Calculated properties

According to rVV10, an atomically thin sheet of GaAl₂Te₃ (C2/m) (1 layer) has a conduction band minimum below the vacuum level of 3.59 eV.
At the hybrid DFT (HSE06) level, the (11-20) surface of GaAl3P2As2 (P3m1) (5.9 Å film) shows a conduction band minimum below the vacuum level of 4.28 eV.